r2SCAN+rVV10 run on clean AlN(101̄0) surface, Si atom (bonded to H and 3 Cl, and to N of the surface) of intact adsorbed SiHCl3, coverage 1.08 per nm² (remark: partly dissociated, with a bond stretched by over 18%; at best metastable, as a reacted form is lower) finished: internuclear distance of the silicon-hydrogen bond = 1.70 Å, d_min(Si–Cl) = 2.04 Å, maximum bond distance r_max(Si–Cl) = 2.51 Å, d(Si–N_surf) = 1.72 Å, height above the topmost non-hydrogen atom of the adsorbate-free surface = 1.8 Å
r2SCAN+rVV10 run on H-covered Si(100)-p(2×1) with all dimers doubly occupied (one H per dimer Si), surface Si atom (bonded to H and 3 Si; 1.4 Å below the adsorbate-free surface's top heavy atom) beside intact adsorbed MoOCl4, coverage 0.85 per nm² (remark: partly dissociated, with a bond stretched by over 18%; at best metastable, as a reacted form is lower; a bond of the surface opens) finished: internuclear distance of the silicon-hydrogen bond = 1.50 Å, length of the shortest silicon–silicon bond = 2.33 Å, largest bonded Si–Si distance = 2.35 Å